At the ωB97M-V/SMD//B3LYP-D4 with no outer waters level, the neutral complex [Zr(CH3O3S)(OH)3(H2O)2] in water (distorted octahedral, singlet, ligand bound by 1 sulfuryl O; ligand, in any protonation state: methanesulfonate) shows an intrinsic atomic orbital charge on Zr of 1.71 e, an intrinsic atomic orbital charge on the methanesulfonate ligand of -0.63 e, a mean intrinsic atomic orbital charge per hydroxide ligand of -0.44 e, a mean intrinsic atomic orbital charge per water ligand of 0.12 e and an intrinsic atomic orbital charge on the most positive H of 0.437 e.
At the ωB97M-V/SMD//B3LYP-D4 with no outer waters level, the neutral complex [Zr(C6H5O7)(OH)(H2O)4] in water (square antiprismatic, singlet, ligand bound by 1 alcohol O and 2 carboxyl O, protonated at carboxyl O; ligand, in any protonation state: citrate) shows an intrinsic atomic orbital charge on Zr of 1.71 e, an intrinsic atomic orbital charge on the citrate ligand of -1.88 e, a mean intrinsic atomic orbital charge per water ligand of 0.16 e, an intrinsic atomic orbital charge on the hydroxide ligand of -0.49 e and an intrinsic atomic orbital charge on the most positive H of 0.437 e.
According to ωB97M-V/SMD//B3LYP-D4 with no outer waters, aqueous [Zr(H2PO4)(OH)(H2O)6]²⁺ (dodecahedral, singlet, ligand bound by 1 phosphoryl O, protonated at phosphoryl O ×2; ligand, in any protonation state: phosphate) has an intrinsic atomic orbital charge on Zr of 1.79 e, an intrinsic atomic orbital charge on the H2PO4 ligand of -0.60 e, a mean intrinsic atomic orbital charge per water ligand of 0.20 e, an intrinsic atomic orbital charge on the hydroxide ligand of -0.40 e and an intrinsic atomic orbital charge on the most positive H of 0.446 e.
At the ωB97M-V/SMD//B3LYP-D4 with no outer waters level, the neutral complex [ZrCl3(OH)(H2O)2] in water (distorted octahedral structure, 2S + 1 = 1) shows an intrinsic atomic orbital charge on Zr of 1.39 e, a mean intrinsic atomic orbital charge per Cl ligand of -0.49 e, a mean intrinsic atomic orbital charge per water ligand of 0.18 e, an intrinsic atomic orbital charge on the hydroxide ligand of -0.29 e and an intrinsic atomic orbital charge on the most positive H of 0.444 e.